Computed values

HSE06 on r²SCAN geometries predicts that a Ga atom (bonded to 4 O; 3.71 Å from the defect) at an O vacancy holding one H (charge -1; as H on metal; the missing O was bonded to 2 In, 1 Ga and 1 Zn; nearest metals In at 1.3 Å, In at 2.1 Å, Ga at 2.3 Å, Zn at 2.7 Å and Ga at 3.4 Å) in amorphous InGaZnO4 quenched at 3 K/ps (remark: such values missed their lab check; a learned potential made the glass; metals trap two of the electrons, and in HSE06 such forms are almost never as stable as charge +1) has a NQCC C_Q for Ga-71 of 24.1 MHz.